DFT results

Sr₂ZnSbO₆ (#87) by r²SCAN => σ_abs/V for a small spherical nanoparticle in water at λ = 400–700 nm 3.6 μm²/μm³, σ_abs/V for a small spherical nanoparticle in water at λ = 700–1350 nm 27 μm²/μm³
Sc₂BiP (#166) by r²SCAN => ρλ along the worst axis 44.2 ×10⁻¹⁶ Ω m²
Cu₂OI (#122) by r²SCAN => absolute value of the spin moment μS at the Cu site (SOC included) 0.32 μ_B, absolute value of the spin moment μS at the O site (SOC included) 0.17 μ_B, net spin moment μS from a spin-orbit calculation 0.97 μB per formula unit
HfCuBi (#139) by r2SCAN+rVV10 => L* (CIELAB colour) 79, CIE a* 3, b* (CIELAB color) 0.00, chroma (C*ab) 3